Simulation summary

Q: What does HISS give for iridium incorporated on the hafnium sublattice in m-HfO2 (net spin moment: 1 μB for charge -4, 0 μB for charge -5, metastable defect configuration for charge -4) (remark: it has rearranged away from the named sites; one charge is never the lowest (negative U); an unsure charge correction; such values missed their lab check)?
A: The vertical luminescence energy for conduction-band electron capture, initial defect charge -4 is 0.16 eV and the vertical optical ionization energy, electron to the conduction band, initial charge state -5 is 2.46 eV.